Calculated properties

| Formula | Symmetry | System | Functional | Remark | Result | measured |
|---|---|---|---|---|---|---|
| K4AgAuSbAs | #8 | - | mBJ | - | m_e* 0.45 m₀ | - |
| GeSi2(010) | #44 | slab thickness 5.9 Å, H-passivated | r2SCAN meta-GGA | - | E_vac − E_VBM 5.03 eV | - |
| KSbSe2 | P2/c | (001) surface, 6.3 Å film | PET-OMat-S+D3(BJ) (machine-learned potential) | - | surface energy 0.26 J m⁻² | - |
| TaNI | #156 | nanosheet, 1L | PBE+D3(BJ) | - | vacuum work function 3.45 eV | - |
| alpha-elemental iron(001) | - | slab thickness = 5.7 Å | DFT (PBEsol) | doubtful: it includes the strain energy of another functional's geometry | surface energy 3.30 J m⁻² | Fe (Im-3m): mean surface energy 2.1 J/m² (generally measured just below the melting point) |
| yttrium scandium indium nitride YScInN3 | #107 | (110) face, slab thickness = 4.7 Å | DFT (PBE) | - | E_vac − E_CBM 3.07 eV | - |
| Tl2ClI | Amm2 | sheet, 1 layer | HSE06@PBE | - | calculated min. direct gap 2.719 eV | - |
| ordered Ge0.5Si0.5O2(100) | #4 | slab thickness = 4.4 Å | PBE+D3(BJ) | - | calculated min. direct gap 4.358 eV | - |
| ordered Si0.5Ge0.5 | #164 | neutral Si-on-Ge antisite, supercell of 36 atoms, under silicon-rich conditions | DFT-LDA | doubtful: it includes the strain energy of another functional's geometry | formation enthalpy 0.15 eV | - |
| ilmenite CdSnO3 | R-3 | (0001) surface, 5.0 Å film | DFT (PBEsol) | - | average distance from each atom to its closest neighbor 2.081 angstrom; separation of the film's two opposite outermost atomic planes 3.158 angstrom; closest atom–atom distance 2.074 angstrom | - |
| rock-salt TiN | Fm-3m | (001) surface, 10.5 Å film | MEAM (force field) | - | surface energy 2.30 J m⁻² | - |
| TiNbO4 | Cmmm | - | LAK | doubtful | DOS near E_F (about ±0.4 eV) 0.467 states/eV per atom | - |